Computed values

CdBe4Te5 in C2
functional: an optimally tuned hybrid (PBE-based)
tuned share of exact exchange at short range: 35.6 %
spread of the Wannier function that it's tuned on: 3.36 Å²

orthorhombic ZrIBr2 in Pmmn, #59, interstitial H atom
functional: the study of a defect (r2SCAN+rVV10, against HSE06's band edges)
defect's formation energy in mid-gap, under the growth that favours it: 0.92 eV

orthorhombic Zn3CaO4 in Pmn21, #31
functional: HSE06
formation energy: -1.87 eV/atom

La10Mg5Ga2Ge3O29 in P1
functional: r2SCAN+U
volume: 12.1 Å³/atom